First-principles data

CaOCl (C2/m) by r2SCAN+rVV10 (remark: doubtful: it includes the strain energy of another functional's geometry) → enthalpy of formation -2.5 eV atom⁻¹
Ru₃NbB (Pm-3m) by DFT-PBEsol → enthalpy of formation -0.3 eV atom⁻¹
Hg₃Pt₂Sr (P6/mmm) by DFT-r2SCAN → enthalpy of formation -0.4 eV atom⁻¹
LuLaCdSiO₆ (R3) by SevenNet-0 (machine-learned potential) → enthalpy of formation -2.8 eV atom⁻¹
Au3PSSe3 (Cm) by PET-OMat-S (machine-learned potential) → enthalpy of formation 0.0 eV atom⁻¹
MgCd3Zn2Se6 (P3m1) by DFT-PBEsol → enthalpy of formation -0.7 eV atom⁻¹
IrBiTe (P213) by DFT (LDA) (remark: doubtful: it includes the strain energy of another functional's geometry) → enthalpy of formation -0.2 eV atom⁻¹
CsScTe2 (R3m) by revTPSS (remark: doubtful: it includes the strain energy of another functional's geometry) → enthalpy of formation -1.3 eV atom⁻¹
TiAg2 (P4/nmm) by DFT-HSE06 (remark: doubtful: it includes the strain energy of another functional's geometry) → enthalpy of formation 0.0 eV atom⁻¹
Mg2GaSi (Amm2) by r2SCAN+SOC → enthalpy of formation -0.1 eV atom⁻¹
GeBiTe₃ (R-3) by r2SCAN+D3(BJ) → enthalpy of formation -0.2 eV atom⁻¹
CaZn3Ge (I4mm) by mBEEF (remark: doubtful: it includes the strain energy of another functional's geometry) → enthalpy of formation -0.4 eV atom⁻¹
Sc5AlN6 (P-3m1) by DFT-r2SCAN → enthalpy of formation -2.0 eV atom⁻¹
ordered NiAl₀.₇₅In₁.₂₅ (P-43m) by MS2 (remark: doubtful: it includes the strain energy of another functional's geometry) → enthalpy of formation -0.2 eV atom⁻¹
Pd₂CaAsP₃ (Imm2) by revTPSS (remark: doubtful: it includes the strain energy of another functional's geometry) → enthalpy of formation -0.4 eV atom⁻¹
NiCoSi₂ (Pmn2₁) by DFT-r2SCAN → enthalpy of formation -0.5 eV atom⁻¹
In₄CuPt (I422) by DFT-r2SCAN → enthalpy of formation -0.3 eV atom⁻¹
NaClF (I4/mmm) by PBEsol+D3(BJ) → enthalpy of formation -2.0 eV atom⁻¹
SnInLa₂ (P4/mmm) by PET-MAD-S 1.6 (machine-learned potential) → enthalpy of formation -0.7 eV atom⁻¹
Cd₂NaRbP₂ (P4mm) by MS1 → enthalpy of formation -0.3 eV atom⁻¹
InLa₃Mg₂ (P4/mmm) by DFT-r2SCAN → enthalpy of formation -0.3 eV atom⁻¹
W₂Pd₂TiHf (Imm2) by DFT-HSE06 → enthalpy of formation 0.0 eV atom⁻¹
ordered Ba₀.₅Sr₀.₅F₂ (P4/mmm) by DFT (LDA) (remark: doubtful: it includes the strain energy of another functional's geometry) → enthalpy of formation -4.2 eV atom⁻¹
Y2Rh4Ga3BC2 (Amm2) by PET-MAD-S 1.6 (machine-learned potential) → enthalpy of formation -0.4 eV atom⁻¹